Crystal	Symmetry	Functional	Superconducting critical temperature T$_c$ (isotropic Migdal–Eliashberg, r2SCAN) [K]	experimental value
Mg$_2$AlB$_6$	No. 191	isotropic Eliashberg theory in r2SCAN	1.7	-
CaRh$_3$B$_2$	No. 191	isotropic Eliashberg theory in r2SCAN	0.0	-
C15 CaRh$_2$	-	isotropic Eliashberg theory in r2SCAN	16.8	superconducting temperature 6.4 K (C15)
Li$_2$AuGa$_2$	No. 166	isotropic Eliashberg theory in r2SCAN	0.0	-
yttrium dicarbide	No. 12	isotropic Eliashberg theory in r2SCAN	0.0	YC2 (I4/mmm): superconducting temperature 3.88 K
ZrBeSi	P63/mmc	isotropic Eliashberg theory in r2SCAN	0.0	-